Simulation summary

With r2SCAN, we obtain for MgPd₇Sb₂As₂ [I4/mmm, tetragonal] a closest Pd–As contact distance of 2.43 Å, a closest Pd–Sb contact distance of 2.68 Å and a closest Mg–Pd contact distance of 2.75 Å.

Calculations on K₆NiSi₂O₈ [P-1, triclinic] with r2SCAN+U shifted to the HSE06 gap yield a n∞ of 1.59, a high-frequency relative permittivity of 2.52, an index of refraction at 589 nm of 1.60, a double refraction at long wavelengths of 0.065, a Δn at 589 nm of 0.074 and a νd of 47.